Calculated properties

We ran rev-vdW-DF2//r2SCAN+rVV10 on bis(acetylacetonato)dicarbonylruthenium adsorbed on TiN(111) with a full monolayer of O at the next-layer N lattice sites and 1/3 ML H bonded to O (1.62 nm² supercell) (remark: not checked against measurements) and found that its adsorption energy for molecular (undissociated) adsorption, negative if favourable is -0.85 eV. When MoOCl4 adsorbed on Ge(100)-2×1:H, with a single H on every dimer atom (1.28 nm² supercell) is calculated with optB88-vdW//r2SCAN+rVV10 (remark: not checked against measurements; an electron probably moves on adsorption), the adsorption energy for molecular (undissociated) adsorption, negative if favourable is -1.13 eV. When HfCl4 adsorbed on a full inhibitor layer of (dimethylamino)trimethylsilane (bound by SiMe3(NMe2) → SiC5H14N* + ½ H2; 1.9 per nm²) on clean Cu(110) surface (1.08 nm² supercell) is calculated with rev-vdW-DF2//r2SCAN+rVV10 (remark: not checked against measurements), the adsorption energy for molecular (undissociated) adsorption, negative if favourable is -0.78 eV. We ran rev-vdW-DF2//r2SCAN+rVV10 on H2 adsorbed on hydroxylated monoclinic ZrO2(-111), with 4.5 bridging OH per nm², carrying the product of O-H* + MoCp2H2 → O-MoH2(C5H5)* + CpH (1.33 nm² cell) (remark: not checked against measurements) and found that its adsorption energy for molecular (undissociated) adsorption, negative if favourable is -0.12 eV. When tricarbonyl(2,3-dimethylbutadiene)ruthenium adsorbed on (0001) face of 4H-SiC with a single hydrogen atom on every outermost silicon (0.98 nm² supercell) is calculated with HSE06-D3(BJ)//r2SCAN+rVV10 (remark: not checked against measurements; on the hexagonally stacked one of this polytype's two terraces), the adsorption energy for molecular (undissociated) adsorption, negative if favourable is -0.58 eV. When methoxo(methyl)bis(methylcyclopentadienyl)hafnium adsorbed on bare (110) face of NiAl (0.92 nm² supercell) is calculated with r2SCAN+rVV10 (remark: not checked against measurements), the adsorption energy for molecular (undissociated) adsorption, negative if favourable is -1.17 eV. We ran rev-vdW-DF2//r2SCAN+rVV10 on MoF6 adsorbed on θ-TaN(0001) with every next-layer N site taken by NH (0.89 nm² supercell) (remark: not checked against measurements; includes a rearrangement of the surface; its electronic state is in doubt) and found that its adsorption energy for molecular (undissociated) adsorption, negative if favourable is -0.98 eV. When RuO4 adsorbed on chlorinated monoclinic HfO2(-111), with 2.3 terminal Cl and 6.9 bridging Cl per nm² (1.31 nm² cell) is calculated with optB88-vdW//r2SCAN+rVV10 (remark: not checked against measurements; includes the strain of a crowded layer), the adsorption energy for molecular (undissociated) adsorption, negative if favourable is -0.39 eV. When bis(ethylbenzene)molybdenum adsorbed on hydroxylated α-cristobalite SiO2(101) (4.9 single silanols/nm²) (1.63 nm² supercell) is calculated with r2SCAN+rVV10 (remark: not checked against measurements), the adsorption energy for molecular (undissociated) adsorption, negative if favourable is -1.02 eV. We ran optB88-vdW//r2SCAN+rVV10 on Mo(CO)6 adsorbed on a full inhibitor layer of acetic acid (bound by AcOH → C2H3O* + O* + ½ H2; 3.9 per nm²), less one molecule per cell, on bare Mo(110) (1.54 nm² cell) (remark: not checked against measurements) and found that its adsorption energy for molecular (undissociated) adsorption, negative if favourable is -0.88 eV. We ran rev-vdW-DF2//r2SCAN+rVV10 on Mo(CO)6 adsorbed on a full inhibitor layer of (dimethylamino)dimethyl(octyl)silane (bound by SiMe2(nOct)(NMe2) → SiC11H26N* + CH3*; 1.3 per nm²) on clean W(110) surface (1.48 nm² supercell) (remark: not checked against measurements; it binds more strongly between the inhibitors) and found that its adsorption energy for molecular (undissociated) adsorption, negative if favourable is -0.56 eV. When H2 adsorbed on wurtzite CoO(0001) with 5.7 bridging OH per nm² (a model of cobalt's native oxide), carrying the product of Mo(CO)6 → Mo(CO)5* + CO (1.40 nm² supercell) is calculated with HSE06-D3(BJ)//r2SCAN+rVV10 (remark: not checked against measurements), the adsorption energy for molecular (undissociated) adsorption, negative if favourable is -0.15 eV. When bis(acetylacetonato)dioxomolybdenum adsorbed on Cu2O(100) with 5.6 bridging OH/nm² (model of native copper oxide) (1.43 nm² supercell) is calculated with r2SCAN+rVV10 (remark: not checked against measurements; crowded by its periodic images), the adsorption energy for molecular (undissociated) adsorption, negative if favourable is -1.70 eV. When bis(ethylcyclopentadienyl)ruthenium adsorbed on a full inhibitor layer of butanethiol (bound by BuSH → C4H9S* + ½ H2; 7.0 per nm²), less one molecule per cell, on clean Rh(111) surface (0.99 nm² supercell) is calculated with r2SCAN+rVV10 (remark: not checked against measurements; r2SCAN+rVV10's magnetism here may be an artefact; the reference layer relaxed to a lower form), the adsorption energy for molecular (undissociated) adsorption, negative if favourable is -0.72 eV. When tetrakis(dimethylamido)hafnium adsorbed on a full inhibitor layer of butanethiol (bound by BuSH + OH* → C4H9S* + H2O; 3.8 per nm²), less one molecule per cell, on OH-terminated disordered RuO2 layer on Ru(0001) at 3.8 OH/nm², modelling native ruthenium oxide (1.57 nm² supercell) is calculated with r2SCAN+rVV10 (remark: not checked against measurements; includes a rearrangement of the surface; its electronic state is in doubt; one patch of a glass that a learned potential made; the reference layer relaxed to a lower form), the adsorption energy for molecular (undissociated) adsorption, negative if favourable is -1.23 eV. We ran rev-vdW-DF2//r2SCAN+rVV10 on bis(acetylacetonato)dicarbonylruthenium adsorbed on a-TiO2 with a surface OH coverage of 4.1 per nm² (1.46 nm² supercell) (remark: not checked against measurements; a lower, reacted state exists; one patch of a glass that a learned potential made) and found that its adsorption energy for molecular (undissociated) adsorption, negative if favourable is -1.04 eV. We ran optB88-vdW//r2SCAN+rVV10 on HfCl4 adsorbed on H-terminated Si(110) (one H per top-layer Si atom) (1.25 nm² supercell) (remark: not checked against measurements) and found that its adsorption energy for molecular (undissociated) adsorption, negative if favourable is -0.50 eV. When (cyclopentadienyl)tris(dimethylamido)hafnium adsorbed on a full inhibitor layer of (dimethylamino)dimethyl(octyl)silane (bound by SiMe2(nOct)(NMe2) → SiC12H28N* + ½ H2; 1.9 per nm²), less one molecule per cell, on clean Ru(0001) surface (1.57 nm² supercell) is calculated with optB88-vdW//r2SCAN+rVV10 (remark: not checked against measurements; a better pose may have been missed; the inhibitors move aside, over an unknown barrier; the reference layer relaxed to a lower form), the adsorption energy for molecular (undissociated) adsorption, negative if favourable is -1.37 eV. When MoO2Cl2 adsorbed on a full inhibitor layer of acetic acid (bound by AcOH + OH* → C2H3O2* + H2O; 4.1 per nm²) on native oxide of molybdenum, modeled as amorphous MoO3 with 4.1 OH per nm² (1.46 nm² supercell) is calculated with HSE06-D3(BJ)//r2SCAN+rVV10 (remark: not checked against measurements; a structure isn't fully relaxed; one patch of a glass that a learned potential made; the reference layer relaxed to a lower form), the adsorption energy for molecular (undissociated) adsorption, negative if favourable is -0.76 eV. When MoO2Cl2 adsorbed on a full inhibitor layer of pinacolborane (bound by HBpin + H* → BC6H12O2* + H2; 2.7 per nm²), less one molecule per cell, on a-Al2O3 with a surface OH coverage of 7.2 per nm² (1.11 nm² supercell) is calculated with rev-vdW-DF2//r2SCAN+rVV10 (remark: not checked against measurements; includes a rearrangement of the surface; one patch of a glass that a learned potential made; the slab has a lower form), the adsorption energy for molecular (undissociated) adsorption, negative if favourable is -1.15 eV. We ran r2SCAN+rVV10 on bis(acetylacetonato)dicarbonylruthenium adsorbed on a-Si3N4 with 4.3 NH2/nm² and 4.3 NH/nm² (2.33 nm² supercell) (remark: not checked against measurements; one patch of a glass that a learned potential made; the slab has a lower form) and found that its adsorption energy for molecular (undissociated) adsorption, negative if favourable is -1.04 eV. When bis(ethylcyclopentadienyl)ruthenium adsorbed on hydroxylated (0001) surface of wurtzite ZnO with 5.6 bridging OH groups per nm² (1.08 nm² supercell) is calculated with optB88-vdW//r2SCAN+rVV10 (remark: not checked against measurements; the polar slab has an unscreened field), the adsorption energy for molecular (undissociated) adsorption, negative if favourable is -1.20 eV. When H2 adsorbed on a full inhibitor layer of ethanol (bound by EtOH + OH* → C2H5O* + H2O; 3.4 per nm²) on W native oxide, modeled as a-WO3 with 4.1 OH/nm² (1.46 nm² supercell) is calculated with r2SCAN+rVV10 (remark: this method missed its lab check on layers' densities and losses; one patch of a glass that a learned potential made), the adsorption energy for molecular (undissociated) adsorption, negative if favourable is -0.10 eV. When MoOCl4 adsorbed on (0001)-oriented hexagonal La2O3 with a hydroxyl-terminated surface carrying 10.0 OH sites per nm² (1.20 nm² supercell) is calculated with r2SCAN+rVV10 (remark: not checked against measurements; includes a surface proton's move; the adsorbed molecule has a nearly broken bond; the slab has a lower form; the surface has many forms, and lower ones may exist), the adsorption energy for molecular (undissociated) adsorption, negative if favourable is -3.40 eV.